Calculated properties

Within DFT-r2SCAN, Zr3C in Immm is found to have a density of states within about 0.2 eV of the Fermi level of 0.824 states/eV per atom, a mean Fermi velocity of 2.979 10⁵ m/s, a Drude plasma energy (mean over directions) of 3.552 eV and a resistivity times mean free path, ρλ (mean over directions) of 14.54 10⁻¹⁶ Ω m².

ordered AlAs0.4Sb0.6 in I-4m2 was studied in DFT-PBEsol, where its elastic constant C13 equals 45.21 GPa, its elastic constant C33 equals 88.29 GPa, its elastic constant C44 equals 40.60 GPa, its Poisson's ratio (Hill average) equals 0.273, its Vickers hardness (empirical estimate) equals 4.838 GPa and its longitudinal speed of sound in a polycrystal equals 5.034 km/s.

NbRhGe in F-43m was studied in PET-OMAD-S (machine-learned potential), where its formation energy equals -0.60 eV per atom.

Rh4ZnGe2 in P4/mmm was studied in WC, where its density of states within about 0.2 eV of the Fermi level equals 0.327 states/eV per atom.

Within PET-OMat-S (machine-learned potential), V2Co in I4/mcm is found to have a shear modulus (Hill average) of 66.01 GPa, a Young's modulus (Hill average) of 178.7 GPa, an elastic constant C11 of 275.6 GPa, an elastic constant C12 of 183.1 GPa, an elastic constant C13 of 135.7 GPa and an elastic constant C33 of 368.5 GPa.

Mg2CdNi3Zn2 in Immm (on the lattice of Mg2CdPd3Zn2) was studied in DFT-r2SCAN, where its lowest optical phonon at the zone centre (negative if imaginary) equals 69.66 cm⁻¹.

InGaN2 in P-4m2 was studied in PET-MAD-S 1.6+D3(BJ) (machine-learned potential), where its volume equals 13.2 Å³ per atom.

Within DFT-r2SCAN, Zn3Al in C2/m (+2% biaxial strain in the (010) plane) is found to have a density of states within about 0.2 eV of the Fermi level of 0.285 states/eV per atom.

Sn3Si5Ge8 in R3m was studied in DFT-HSE06, where its calculated smallest direct gap equals 0.319 eV.

Sn2GeSi in P-4m2 (at 4 GPa) was studied in DFT-HSE06, where its calculated band gap equals 0.76 eV.

CdHfO3 in R-3 was studied in DFT (LDA) (remark: doubtful: it includes the strain energy of another functional's geometry), where its formation energy equals -2.86 eV per atom.

Within MACE-MPA-0 (machine-learned potential), LiRuAs in P-62m is found to have an elastic constant C44 of 45.65 GPa, a Poisson's ratio (Hill average) of 0.323, a longitudinal speed of sound in a polycrystal of 4.605 km/s, a transverse speed of sound in a polycrystal of 2.354 km/s and an elastic Debye temperature of 325.5 K.

Cr6N in P-31m was studied in DFT-r2SCAN, where its density of states within about 0.2 eV of the Fermi level equals 1.079 states/eV per atom.

Within PET-OMat-S (machine-learned potential), MgHg2Se2Te in Cmc21 is found to have a formation energy of -0.51 eV per atom.

Within OFR2, CaSbAsO6 in P312 is found to have a calculated band gap of 3.15 eV.

Within DFT-HSE06, La2Y2O4TeSe in Amm2 (+2% biaxial strain in the (001) plane) is found to have a calculated smallest direct gap of 2.887 eV.